| Compound | Symmetry | System | Functional | Remark | Result |
|---|---|---|---|---|---|
| tetragonal Au1 Ni1 Ti2 | P4mm, tetragonal | (110)-oriented surface, film 8.9 angstroms in thickness | HISS | - | electronic density of states near the Fermi level (within about 0.2 eV) 0.498 states/eV per atom |
| orthorhombic Ni2 Sc1 Y1 Zn1 | Imm2, orthorhombic | - | DFT (LDA) | - | electronic density of states near the Fermi level (within about 0.2 eV) 0.697 states/eV per atom |
| hexagonal Pd7 Pt2 | P-62m, hexagonal | - | DFT (r2SCAN) | - | electronic density of states near the Fermi level (within about 0.2 eV) 1.944 states/eV per atom |
| orthorhombic Cu1 Ga1 Zr1 | Pnma, orthorhombic | (100)-oriented surface, film 9.7 angstroms in thickness | DFT (LDA) | - | electronic density of states near the Fermi level (within about 0.2 eV) 0.958 states/eV per atom |
| hexagonal Cr1 Mo1 N4 W2 | P-6m2, hexagonal | - | DFT (r2SCAN) | - | electronic density of states near the Fermi level (within about 0.2 eV) 0.487 states/eV per atom |
| rhombohedral Au4 Ni1 Sn10 | R-3m, rhombohedral | (10-11)-oriented surface, film 7.9 angstroms in thickness | DFT (r2SCAN) | - | electronic density of states near the Fermi level (within about 0.2 eV) 0.430 states/eV per atom |
| tetragonal Al2 In1 Zn2 | I4/mmm, tetragonal | (100)-oriented surface, film 4.0 angstroms in thickness | DFT-PBEsol | doubtful | electronic density of states near the Fermi level (within about 0.2 eV) 0.670 states/eV per atom |
| monoclinic Ag3 Au2 Pd2 | C2/m, monoclinic | (001)-oriented surface, film 12.5 angstroms in thickness | DFT (r2SCAN) | - | electronic density of states near the Fermi level (within about 0.2 eV) 0.261 states/eV per atom |
| monoclinic Hf3 Se4 | C2/m, monoclinic | - | DFT-PBEsol | - | electronic density of states near the Fermi level (within about 0.2 eV) 0.486 states/eV per atom; Voigt–Reuss–Hill shear modulus 43.42 GPa; Young's modulus E in the Hill approximation 112.0 GPa; ν (Hill average) 0.289; polycrystalline P-wave velocity 3.921 km s⁻¹; transverse sound velocity vt of the polycrystalline aggregate 2.134 km s⁻¹ |
| hexagonal Al6 Fe1 Ge2 | P-62m, hexagonal | (10-10)-oriented surface, film 11.7 angstroms in thickness | WC | - | electronic density of states near the Fermi level (within about 0.2 eV) 0.252 states/eV per atom |
| monoclinic Sb5 Sc6 Te1 | C2/m, monoclinic | (010)-oriented surface, film 18.5 angstroms in thickness | DFT (r2SCAN) | - | electronic density of states near the Fermi level (within about 0.2 eV) 0.350 states/eV per atom |
| C1 Y3 | - | thin film exposing the (11-20) face, ~7 Å thick, outermost Y replaced by La | DFT-PBEsol | - | electronic density of states near the Fermi level (within about 0.2 eV) 1.000 states/eV per atom |
| cubic Ga1 Mg3 | Pm-3m, cubic | - | DFT (LDA) | - | electronic density of states near the Fermi level (within about 0.2 eV) 0.374 states/eV per atom; Fermi-surface average of vF 10.84 10⁵ m/s |
| rhombohedral Cu1 In1 Sn1 | R-3m, rhombohedral | (11-20)-oriented surface, film 4.5 angstroms in thickness | vdW-DF-cx | doubtful | electronic density of states near the Fermi level (within about 0.2 eV) 0.435 states/eV per atom |
| hexagonal Au1 Ga1 Zr1 | P-6m2, hexagonal | (11-20)-oriented surface, film 4.3 angstroms in thickness | hybrid DFT (HSE06) | - | electronic density of states near the Fermi level (within about 0.2 eV) 0.832 states/eV per atom |
| orthorhombic Al1 P1 Ru2 | Cmcm, orthorhombic | (100)-oriented surface, film 7.7 angstroms in thickness | hybrid DFT (HSE06) | doubtful | electronic density of states near the Fermi level (within about 0.2 eV) 0.225 states/eV per atom |
| Co1 Mo1 Ni2 | - | thin film exposing the (001) face, ~8 Å thick ({0001} of the parent hexagonal lattice), outermost Co replaced by Ag | DFT-PBEsol | - | electronic density of states near the Fermi level (within about 0.2 eV) 1.123 states/eV per atom |
| trigonal Ga1 In1 Ni4 Zr2 | P-3m1, trigonal | - | hybrid DFT (HSE06) | - | electronic density of states near the Fermi level (within about 0.2 eV) 0.504 states/eV per atom |
| orthorhombic Co1 Sc1 Zr2 | Pnma, orthorhombic | (110)-oriented surface, film 7.6 angstroms in thickness | r2SCAN+rVV10 | - | electronic density of states near the Fermi level (within about 0.2 eV) 1.217 states/eV per atom |
| monoclinic Fe2 Ni4 Pt1 | Cm, monoclinic | (010)-oriented surface, film 3.9 angstroms in thickness | hybrid DFT (HSE06) | - | electronic density of states near the Fermi level (within about 0.2 eV) 0.254 states/eV per atom; spin polarization near the Fermi level 12.50 %; highest spin moment of any atom 3.505 Bohr magnetons |
| rhombohedral Al1 Cu3 Ni1 | R3m, rhombohedral | (11-20)-oriented surface, film 6.5 angstroms in thickness | DFT (r2SCAN) | - | electronic density of states near the Fermi level (within about 0.2 eV) 0.505 states/eV per atom; spin polarization near the Fermi level -21.50 %; highest spin moment of any atom 0.504 Bohr magnetons |
| cubic Hg1 Tl1 | Pm-3m, cubic | - | DFT-PBEsol | - | electronic density of states near the Fermi level (within about 0.2 eV) 0.490 states/eV per atom; Fermi-surface average of vF 11.75 10⁵ m/s |
| rhombohedral Cu1 S2 | R-3m, rhombohedral | (10-10)-oriented surface, film 8.4 angstroms in thickness | DFT-PBEsol | doubtful: the cells may differ in a second way, such as a distortion that only some of them made, so their differences needn't come from the stated change | electronic density of states near the Fermi level (within about 0.2 eV) 0.336 states/eV per atom |
| RhAu8 | I4/mmm | (110) surface, 12.1 Å film | DFT-PBEsol | - | electronic density of states near the Fermi level (within about 0.2 eV) 0.519 states/eV per atom |
| cubic Co1 Fe1 | Pm-3m, cubic | (110)-oriented surface, film 5.9 angstroms in thickness | DFT (r2SCAN) | - | electronic density of states near the Fermi level (within about 0.2 eV) 0.596 states/eV per atom; spin polarization near the Fermi level -47.70 %; highest spin moment of any atom 3.131 Bohr magnetons; orbital contribution to the magnetic moment of the most magnetic element 0.056 Bohr magnetons |
| tetragonal Au4 Sc1 | I4/m, tetragonal | (001)-oriented surface, film 8.1 angstroms in thickness | WC | - | electronic density of states near the Fermi level (within about 0.2 eV) 0.540 states/eV per atom |
| hexagonal Cu1 Pd3 | P63/mmc, hexagonal | (0001)-oriented surface, film 11.1 angstroms in thickness | DFT (r2SCAN) | - | electronic density of states near the Fermi level (within about 0.2 eV) 1.198 states/eV per atom |
| orthorhombic Ru6 Si1 V5 | Cmmm, orthorhombic | (010)-oriented surface, film 12.7 angstroms in thickness | hybrid DFT (HSE06) | - | electronic density of states near the Fermi level (within about 0.2 eV) 0.666 states/eV per atom |
| tetragonal Au1 Zr8 | I4/mmm, tetragonal | (001)-oriented surface, film 8.4 angstroms in thickness | hybrid DFT (HSE06) | - | electronic density of states near the Fermi level (within about 0.2 eV) 0.623 states/eV per atom |
| rhombohedral Ba2 Ni1 Zn1 | R3m, rhombohedral | - | DFT-PBEsol | - | electronic density of states near the Fermi level (within about 0.2 eV) 0.769 states/eV per atom; Fermi-surface average of vF 3.163 10⁵ m/s; Voigt–Reuss–Hill shear modulus 6.88 GPa; Young's modulus E in the Hill approximation 18.33 GPa; elastic tensor component C11 40.51 GPa; elastic tensor component C12 21.53 GPa |
| orthorhombic Au1 Pd8 Sn2 | Immm, orthorhombic | (001)-oriented surface, film 6.0 angstroms in thickness | rev-vdW-DF2 | - | electronic density of states near the Fermi level (within about 0.2 eV) 0.941 states/eV per atom |
| orthorhombic Al2 Ir1 Sc1 | Cmcm, orthorhombic | (001)-oriented surface, film 7.0 angstroms in thickness | hybrid DFT (HSE06) | - | electronic density of states near the Fermi level (within about 0.2 eV) 0.340 states/eV per atom |